Within HSE06 + SOC, electrons in CsOH (Pnma, No. 62) is found to have a Seebeck coefficient at 600 K (doping 1e+18 per cm³) of -476 μV/K, a Seebeck coefficient at 600 K (doping 1e+19 per cm³) of -285 μV/K, a Seebeck coefficient at 600 K (doping 1e+20 per cm³) of -143 μV/K and a Seebeck coefficient at 600 K (doping 1e+21 per cm³) of -64 μV/K.

Within HSE06 + SOC, electrons in MoAl₅ (P6₃22, No. 182) is found to have a Seebeck coefficient at 600 K (doping 1e+18 per cm³) of 5 μV/K, a Seebeck coefficient at 600 K (doping 1e+19 per cm³) of 5 μV/K and a Seebeck coefficient at 600 K (doping 1e+20 per cm³) of 5 μV/K.

Holes in ZnS (P6₃mc, No. 186) was studied in HSE06 + SOC, where its Seebeck coefficient at 600 K (doping 1e+18 per cm³) equals 665 μV/K, its Seebeck coefficient at 600 K (doping 1e+19 per cm³) equals 467 μV/K and its Seebeck coefficient at 600 K (doping 1e+20 per cm³) equals 277 μV/K.

Within HSE06 + SOC, holes in Mg₂PdO₄ (Cmmm, No. 65) is found to have a Seebeck coefficient at 600 K (doping 1e+18 per cm³) of 721 μV/K, a Seebeck coefficient at 600 K (doping 1e+19 per cm³) of 523 μV/K, a Seebeck coefficient at 600 K (doping 1e+20 per cm³) of 330 μV/K and a Seebeck coefficient at 600 K (doping 1e+21 per cm³) of 176 μV/K.

Electrons in Ca₃(BO₃)P (P6₃/mmc, No. 194) was studied in HSE06 + SOC, where its Seebeck coefficient at 600 K (doping 1e+18 per cm³) equals -524 μV/K, its Seebeck coefficient at 600 K (doping 1e+19 per cm³) equals -336 μV/K, its Seebeck coefficient at 600 K (doping 1e+20 per cm³) equals -203 μV/K and its Seebeck coefficient at 600 K (doping 1e+21 per cm³) equals -111 μV/K.

Electrons in Zn₄InGaO₇ (P6₃/mmc, No. 194) was studied in HSE06 + SOC, where its Seebeck coefficient at 600 K (doping 1e+18 per cm³) equals -406 μV/K, its Seebeck coefficient at 600 K (doping 1e+19 per cm³) equals -215 μV/K and its Seebeck coefficient at 600 K (doping 1e+20 per cm³) equals -71 μV/K.

Holes in C4H2KN3O (P21/c) was studied in HSE06 + SOC (remark: The holes are so heavy that they may hop rather than move in bands, which the calculation assumes), where its Seebeck coefficient at 600 K (doping 1e+18 per cm³) equals 818 μV/K, its Seebeck coefficient at 600 K (doping 1e+19 per cm³) equals 619 μV/K, its Seebeck coefficient at 600 K (doping 1e+20 per cm³) equals 420 μV/K and its Seebeck coefficient at 600 K (doping 1e+21 per cm³) equals 217 μV/K.

Holes in Hg₅Te₄S (R3m, No. 160) was studied in r²SCAN + SOC (remark: The undoped crystal's own electrons and holes change the coefficient by 10 μV/K or more up to 10¹⁹ per cm³ at 300 K, up to 10²⁰ at 600 K and up to 10²⁰ at 900 K, and the second set's often at heavier doping and lower temperature too. Those values, of which some even have their sign reversed, hang on the gap, and on giving electrons and holes the same relaxation time. r2SCAN usually makes a gap too narrow), where its Seebeck coefficient at 600 K (doping 1e+18 per cm³) equals -1 μV/K.

Within HSE06 + SOC, electrons in alpha-PbO₂ is found to have a Seebeck coefficient at 600 K (doping 1e+18 per cm³) of -162 μV/K and a Seebeck coefficient at 600 K (doping 1e+19 per cm³) of -123 μV/K.

Holes in Cu₂Al₂TeS₃ (C2, No. 5) was studied in HSE06 + SOC, where its Seebeck coefficient at 600 K (doping 1e+18 per cm³) equals 729 μV/K, its Seebeck coefficient at 600 K (doping 1e+19 per cm³) equals 531 μV/K, its Seebeck coefficient at 600 K (doping 1e+20 per cm³) equals 339 μV/K and its Seebeck coefficient at 600 K (doping 1e+21 per cm³) equals 166 μV/K.

Within r²SCAN + SOC, electrons in ScRhSi₂ (Pnma, No. 62) (remark: The undoped crystal's own electrons and holes change the coefficient by 10 μV/K or more up to 10²¹ per cm³ at 300 K, up to 10²¹ at 600 K and up to 10²¹ at 900 K, and the second set's often at heavier doping and lower temperature too. Those values, of which some even have their sign reversed, hang on the overlap, and on giving electrons and holes the same relaxation time. HSE06 gives these bands no gap) is found to have a Seebeck coefficient at 600 K (doping 1e+19 per cm³) of 7 μV/K.

Within HSE06 + SOC, electrons in NaB₃H₈ (Pmn2₁, No. 31) is found to have a Seebeck coefficient at 600 K (doping 1e+18 per cm³) of -706 μV/K, a Seebeck coefficient at 600 K (doping 1e+19 per cm³) of -508 μV/K, a Seebeck coefficient at 600 K (doping 1e+20 per cm³) of -311 μV/K and a Seebeck coefficient at 600 K (doping 1e+21 per cm³) of -126 μV/K.